Within DFT (r2SCAN), a single F-for-O substitution in a low-density model of amorphous InGaZnO4 at 5.24 g/cm³ (on O site, pre-defect bond distances to Ga/In/In = 1.82/2.15/2.19 Å) (remark: a learned potential made the glass; not checked against measurements; one site in one model) is found to have a reaction energy of filling the O vacancy (negative if favourable) (from ½F2, charge 0 when empty and +1 when filled, Fermi level at the conduction band minimum) of -5.09 eV and a reaction energy of filling the O vacancy (negative if favourable) (from ½F2, charge +2 when empty and +1 when filled, Fermi level at the conduction band minimum) of -5.58 eV. Within HSE06+rVV10 on r²SCAN+rVV10 geometries, single Ga atom on free-standing graphene with a C monovacancy whose 3 edge atoms are substituted by N (remark: not checked against measurements; leaving the opening costs more) is found to have a barrier to pass through the sheet from where it lands of 2.91 eV.